Simulation summary

1. Ag2Cl5Na (Cmcm, orthorhombic): r2SCAN+rVV10 mean Bader effective charge Q_B of Na 0.89 e, mean Bader effective charge Q_B of Ag 0.83 e, mean Bader effective charge Q_B of Cl -0.51 e